Simulation summary

Mo6 S8 Sm1 (R-3, rhombohedral) / DFT (r2SCAN) (remark: 4f levels left out) / computed band gap Eg 0.00 eV; vs experimental value: band gap 0 eV (Chevrel phase, a metal, no gap)
SrMgF4 (Cmc21) / DD-r2SCANH with spin-orbit coupling / computed band gap Eg 12.78 eV
Zn3In2S6 (R3) / hybrid DFT (HSE06) / computed band gap Eg 2.60 eV; vs experimental value: Zn3In2S6 (phase not stated): band gap 2.76 eV (295 K, E perpendicular to c, photocapacitance)
CdIn2SnAs4 (I-42m) / r2SCANh / computed band gap Eg 0.44 eV
Al1 Li1 Si1 (F-43m, cubic) / DD-RSH-CAM / computed band gap Eg 0.43 eV
Ag2CdGeTe4 (I-4) / HSEsol / computed band gap Eg 0.83 eV
W (Pm-3n, cubic) / DFT (r2SCAN) / computed band gap Eg 0.00 eV; vs experimental value: band gap 0 eV (β, a metal, no gap)
Er1 H1 Se1 (P-6m2, hexagonal) / hybrid DFT (HSE06) (remark: 4f levels left out) / computed band gap Eg 2.23 eV
Ag1 Sc2 Zr1 (Fm-3m, cubic) / DFT (LDA) / computed band gap Eg 0.00 eV
Se5 Th2 (Pbcn, orthorhombic) / hybrid DFT (HSE06) / computed band gap Eg 1.30 eV
Sr2BeO3 (C2/c) / hybrid DFT (HSE06) / computed band gap Eg 5.20 eV
Cd1 Cs2 O4 Sn1 (I-4, tetragonal) / hybrid DFT (HSE06) / computed band gap Eg 3.38 eV
Ag1 Al1 Cd1 Te3 (C222, orthorhombic) / r2SCANh / computed band gap Eg 1.73 eV
Be1 Te2 Zn1 (P-4m2, tetragonal) / HSEsol / computed band gap Eg 2.39 eV
P1 Sb1 Sr2 Zn1 (Cmc2_1, orthorhombic) / hybrid DFT (HSE06) / computed band gap Eg 0.67 eV
H1 Rb1 S3 (P2_1, monoclinic) / hybrid DFT (HSE06) / computed band gap Eg 2.98 eV
DyAlCO (P63mc) / hybrid DFT (HSE06) (remark: 4f levels left out) / computed band gap Eg 2.13 eV
In5 O12 Y3 (Ia-3d, cubic) / G0W0 with spin-orbit coupling / computed band gap Eg 3.89 eV
CuMg2GaSe4 (I-42m) / an optimally tuned hybrid with spin-orbit coupling / computed band gap Eg 2.60 eV
Hf1 Ir6 Y5 (Cmmm, orthorhombic) / DFT (r2SCAN) / computed band gap Eg 0.00 eV
Cl2 Fe2 Mg1 Mo2 O8 (C2/m, monoclinic) / hybrid DFT (HSE06) / computed band gap Eg 2.54 eV
L12 Fe3Pt (Pm-3m, cubic) / DFT (r2SCAN) / computed band gap Eg 0.00 eV
CuZn2GaTe4 (I-42m) / an optimally tuned hybrid with spin-orbit coupling / computed band gap Eg 1.66 eV
Ag1 Al3 As2 Te2 (P-4m2, tetragonal) / DD-r2SCANH with spin-orbit coupling / computed band gap Eg 1.74 eV
Na2C2O4 (P21/c) / hybrid DFT (HSE06) / computed band gap Eg 5.11 eV
Ca3In2O6 (Pmc21) / r2SCANh / computed band gap Eg 3.72 eV
S2 Sn1 (R-3m, rhombohedral) / DD-r2SCANH with spin-orbit coupling / computed band gap Eg 2.56 eV; vs experimental value: S2 Sn1 (CdI2 type, P-3m1): band gap 2.22 eV (single crystal, 300 K, indirect, allowed transitions, optical absorption)
Ba1 O6 W2 (Pmma, orthorhombic) / hybrid DFT (HSE06) / computed band gap Eg 0.00 eV
Ga3 Ni1 Zr2 (R-3m, rhombohedral) / DFT (r2SCAN) / computed band gap Eg 0.00 eV
Li2 O4 Si1 Zn1 (Pmn2_1, orthorhombic) / TASK / computed band gap Eg 5.96 eV
Hg1 I7 (P-1, triclinic) / hybrid DFT (HSE06) / computed band gap Eg 0.00 eV
F6 Mn1 Pt1 (R-3, rhombohedral) / hybrid DFT (HSE06) / computed band gap Eg 3.06 eV